Calculated properties

Task: estimate the transition-state theory on rev-vdW-DF2//r2SCAN+rVV10 (no better than guessing on published processes) result for the initial uptake of dichlorobis(cyclopentadienyl)hafnium after the inhibitor bis(dimethylamino)dimethylsilane (100 Pa; a full layer wherever it stays) on bare W(110) versus amorphous Si3N4 with 4.3 NH2 and 4.3 NH per nm² (precursor at 10 Pa) (remark: this method missed its lab check on sticking probabilities; first steps on ideal surfaces, not a film's selectivity; one patch of a glass that a learned potential made; the reference surface relaxed to a lower form; the slab has a lower form; this approach missed its lab check on selectivity; uptake on W(110) may be too high).
Answer: log10 of the uptake rate on W(110) over that on Si3N4 (150 °C) -10.3, log10 of the uptake rate on W(110) over that on Si3N4 (250 °C) -8.6 and log10 of the uptake rate on W(110) over that on Si3N4 (350 °C) -7.2

Task: estimate the r2SCAN result for an In atom (with a share of the trapped electrons; neighbours O at 2.10, 2.16 and 2.19 Å; nearest metal In at 2.85 Å; 3.41 Å from the defect) at interstitial H (charge -1; as a hydroxyl; nearest metals In at 2.7 Å, In at 2.8 Å, In at 2.9 Å, In at 3.0 Å and In at 3.1 Å) in amorphous In2O3 (remark: a learned potential made the glass; it may ionize in a larger cell; metals trap two of the electrons, and in HSE06 such forms are almost never as stable as charge +1).
Answer: gain of s electrons in the atom's sphere (relative to the same atom without the defect) 0.16

Q: What does ωB97X-D3(BJ) give for gaseous SeMe(NCO) (name: (isocyanato)(methyl)selenium)?
A: The Se-C distance (center to ligand) is 1.926 Å, the Se-N distance is 1.841 Å and the C-Se-N angle is 95 degrees.

Q: What does r2SCAN+rVV10 give for B-doped wurtzite Al0.67Sc0.33N with B on 16.7% of cation sites ((0001) film, -1% biaxial strain, Al24Sc16B8N48 SQS cell, homogeneous polarization switching via the h-BN-like structure) (remark: this method missed its lab check; real films switch at far lower fields)?
A: The intrinsic coercive field from the path's steepest slope (forward) is 37.8 MV/cm and the intrinsic coercive field from the path's steepest slope (backward) is 23.7 MV/cm.